Computed values

Y2CoPtC in P4/mmm, Zn substituting for Co, 1 in 6
functional: DFT (r2SCAN)
lattice constant a: 4.956 Å
lattice constant c: 3.600 Å
mean distance from the doped site to its 2 nearest neighbours: 1.886 Å
change in volume per atom: 1.024 %

zinc molybdenum oxide Zn₂Mo₃O₈ in P6₃mc, Sn(Zn) defect (4-fold site), 1-in-4 replacement
functional: DFT-LDA
remark: doubtful: it includes the strain energy of another functional's geometry
substitution energy: 2.75 eV

Sc4RuZnGa2 in R-3m, (10-10) surface, 4.0 Å film
functional: PET-OMat-S (machine-learned potential)
surface energy: 1.35 J/m2

tI32-BaGe₃
functional: HSEsol
density of states within about 0.4 eV of the Fermi level: 0.330 states/eV per atom

B2 CoFe in Pm-3m, Be substituting for Co, 1 in 16
functional: DFT (r2SCAN)
lattice constant a: 2.829 Å
mean distance from the doped site to its 8 nearest neighbours: 2.443 Å
change in volume per atom: -0.563 %

KPrO2 in R-3m, (11-20) surface, 3.6 Å film
functional: PBEsol+SOC
net magnetic moment: 0.48 μB/atom

silver copper gallium sulfide AgCu₂GaS₄ in I4̄2m
functional: SOGGA11
density of states within about 0.4 eV of the Fermi level: 0.625 states/eV per atom

lead cadmium telluride Pb₄CdTe₅, (100) surface slab, roughly 8 Å in thickness, a {322} face of the cubic parent, outermost tellurium substituted with selenium
functional: vdW-DF3-opt1
ionization energy: 4.77 eV

ordered Cd₀.₄Zn₀.₆S in C2
functional: DFT (r2SCAN)
volume: 21.7 Å³/atom

plutonium manganese silicide PuMn₂Si₂ in I4/mmm
functional: DFT (PBEsol)
lattice constant a: 3.810 Å
lattice constant c: 10.32 Å
density: 9.089 g/cm³
mean distance to the nearest neighbour: 2.461 Å
shortest distance between two atoms: 2.336 Å

4H-zinc(II) sulfide in P6₃mc
functional: hybrid DFT (HSE06)
calculated widest gap near the Fermi level: 3.434 eV
calculated gap between filled and empty levels: 3.434 eV
expt.: band gap 3.85 eV (4H)

terbium iron silicide TbFe₂Si₂ in I4/mmm
functional: DFT (r2SCAN)
remark: not the ground state
density of states within about 0.4 eV of the Fermi level: 1.071 states/eV per atom
spin polarisation near the Fermi level: -65.10 %
largest spin moment on one atom: 5.911 μB

FeCo5Pd2 in P3m1, (11-20) surface, 3.8 Å film
functional: hybrid DFT (HSE06)
remark: doubtful: it includes the strain energy of another functional's geometry
surface energy: 1.55 J/m2

Mn₆Rh₅Pd intermetallic in Cmmm, (010)-oriented surface, 12.7 Å thick film
functional: DFT (r2SCAN)
surface energy: 2.02 J/m2

InTe (indium(II) telluride) in Fm3̄m, I(Te) defect, 1-in-16 replacement
functional: DFT (PBEsol)
remark: doubtful
substitution energy: 0.01 eV

yttrium niobium carbide Y₂Nb₂C₃ in P1̄, neutral Y(Nb) defect, 35-atom supercell, elemental reference states
functional: BEEF-vdW
remark: doubtful: it includes the strain energy of another functional's geometry
formation energy: 0.98 eV

AlIn₄P₃As₂ in Imm2
functional: DFT (r2SCAN)
hole mass (harmonic mean over directions): 0.174 m_e

FeGa₃ (iron trigallide) in P4₂/mnm, Ta(Fe) defect, 1-in-8 replacement
functional: optB88-vdW
remark: doubtful: it includes the strain energy of another functional's geometry
substitution energy: 1.88 eV

calcium bismuth fluoride Ca₂BiF in P2₁/c, (001)-oriented surface, 3.4 Å thick film
functional: vdW-DF3-opt1
ionization energy: 3.81 eV

triclinic CaGe₂O₅
functional: DSH
median energy of the optical transitions: 13.31 eV

ruthenium tantalum niobium carbide Ru₄Ta₃NbC₆ in P1
functional: DFT (r2SCAN)
formation energy: -0.19 eV/atom

copper indium aluminum telluride Cu₂InAlTe₄ in I4̄2m
functional: DFT-LDA
formation energy: -0.26 eV/atom

Ga₄In₃AsSb₆ in P1, neutral Vac(Sb) defect (site 2 of 6), 28-atom supercell, elemental reference states
functional: N12
formation energy: 2.16 eV

(010) HgBa₂AsSb surface in P2₁/m, 4.7 Å thick film
functional: DFT (r2SCAN)
calculated smallest direct gap: 1.408 eV